Computed values

| Crystal | Symmetry | Case | Theory | Remark | Surface energy [J/m2] |
|---|---|---|---|---|---|
| Au3CuSn4(100) | No. 12 | 5.4 Å film | DFT (r2SCAN) | doubtful: it includes the strain energy of another functional's geometry | 0.90 |